Crystal & Space group & System & Method & Surface energy [J/m²] \\
\hline
Ti$_{3}$Nb$_{3}$Ge$_{2}$Si & #189 & (10$\bar{1}$0) surface plane, 11.8 Å slab & DFT (r2SCAN) & 2.31 \\
Ag₂CuSnSe₄ & I4̄2m & (100) surface plane, d_slab = 14.2 Å & SevenNet-l3i5 (machine-learned potential) & 0.38 \\